At the hybrid DFT (HSE06) level, SrSiV2O8 (space group P-3) shows a volume of 13.4 Å^3/atom.